Simulation summary

According to GW (G0W0@r2SCAN), rhombohedral CdTe [R3m, No. 160] has a theoretical bandgap energy of 1.66 eV. In experiments on CdTe (sphalerite, F-43m), the band gap is 1.5 eV (at Γ).

According to r²SCAN, rhombohedral Na₃Ag₃Sb₂ [R3̄m, No. 166] (uniaxial strain ∥ [0001]: -1%) has an average volume per atom of 25.7 Å^3/atom.

According to WC, chalcopyrite AgAlSe₂ [I4̄2d, No. 122] has a theoretical lowest direct bandgap of 1.096 eV. When it is measured, the band gap is 2.55 eV (chalcopyrite).

According to MACE-MPA-0 (machine-learned potential), monoclinic InGaSb₂ [Cm, No. 8] has an elastic Debye temperature θD of 208.4 K.